Computed values

crystal & system & theory & remark & log₁₀ of the net reaction rate per surface site (s⁻¹) at 150 °C, side reactions ignored & log₁₀ of the net reaction rate per surface site (s⁻¹) at 250 °C, side reactions ignored & log₁₀ of the net reaction rate per surface site (s⁻¹) at 350 °C, side reactions ignored \\
\hline
amorphous SiO$_{2}$ film surface with an areal OH density of 4.1/nm² & reaction O-H* + Ru(EtCp)2 → O-Ru(EtCp)* + EtCpH (Ru(EtCp)2 = bis(ethylcyclopentadienyl)ruthenium) at a full inhibitor layer of trimethoxy(propyl)silane (bound by Si(nPr)(OMe)3 + H* → SiC5H13O2* + CH4O; 2.8 per nm²), A = 1.45 nm², P = 10 Pa & transition-state theory on rev-vdW-DF2//r²SCAN+rVV10 & not checked against measurements; from a constrained structure, not a true saddle; one patch of a glass that a learned potential made; the final products' energy is unknown; the slab has a lower form; with estimated vibrations & -80.2 & -65.5 & -55.5 \\